Crystal & Space group & Functional & Result \\
\hline
NaBaFeIrO6 & R3 & r2SCAN+U & maximum local moment m_max 3.91 μ_B; magnetisation μ_0M 0.00 T; magnetic energy difference ΔE = E_other − E_FM (lowest-energy other order) -61 meV per magnetic atom \\
Li2MnGeO4 & Pc & r2SCAN & density ρ 3.81 g/cm³; cohesive energy per atom 4.79 eV per atom \\
Cr3NbO8 & P2 & r2SCAN+U & density ρ 5.19 g/cm³; energy relative to competing phases 41 meV per atom; total density of states (TDOS) at E_F 0.35 per eV per atom \\
BaThO3 & Imma & PBE0 & total magnetic moment per atom 0.00 μB/atom \\
Ag2Sr(CO3)2 & R-3m & r2SCAN & density ρ 4.67 g/cm³; energy relative to competing phases 110 meV per atom; cohesive energy per atom 5.09 eV per atom \\
Ba4MnO4N & P4/nmm & r2SCAN & total magnetic moment per atom 0.00 μB/atom \\
LaEuScZrO6 & Pc & r2SCAN & heat of formation -3.69 eV per atom \\
NaScSe2 & Fd-3m & r2SCAN & density ρ 4.13 g/cm³; energy relative to competing phases 14 meV per atom; cohesive energy per atom 4.37 eV per atom \\